compound & system & method & remark & ³¹P Fermi contact hyperfine constant [MHz] & axial hyperfine parameter b of phosphorus-31 (with A∥ = a + 2b) [MHz] \\
\hline
zinc-blende GaP & Sn_P, charge 0, spin 1/2, about C1 symmetry, nucleus: P with 4 Ga at 2.36 to 2.38 Å, 3.82 Å from the atom with the most spin & DD-PBE0 on HSE06 geometries & the isotropic part lacks core polarization & 41.8 & 20.8 \\